Computed values

1. Mg6ZnAl [C2/m], neutral Mg-on-Al antisite, 32-atom cell, from the pure elements: r2SCAN meta-GGA formation enthalpy 0.07 eV
2. In3Ga3As4Sb2 [Pm], neutral In vacancy (site 3 of 3), 24-atom cell, from the pure elements: DFT-LDA (remark: doubtful) formation enthalpy 1.97 eV
3. Rb5H3Cl2 [C2/m], neutral H vacancy (6-fold site), 30-atom cell, from the pure elements: DFT-LDA (remark: doubtful: it includes the strain energy of another functional's geometry) formation enthalpy 0.70 eV
4. MoS₈V₂W [P3m1], neutral vanadium self-interstitial, 36-atom simulation cell, with respect to the elemental phases: r2SCAN+D3(BJ) (remark: doubtful) formation enthalpy -1.10 eV